Compound	Space group	Case	Functional	Net magnetic moment [μB/atom]
MnNiP	#62	(0 1 0) slab, 5.2-Å-thick slab	PBE	1.10
Ge2MoCrTe6	R3	sheet, 1 layer	PBE+D3(BJ)	0.59
MnZnS2	-	(110) film, about 7 Å thick ({100} on the underlying cubic axes), with Sn for the outermost Mn	r²SCAN	0.39
Fe7NiB4	Amm2	-	LDA	0.97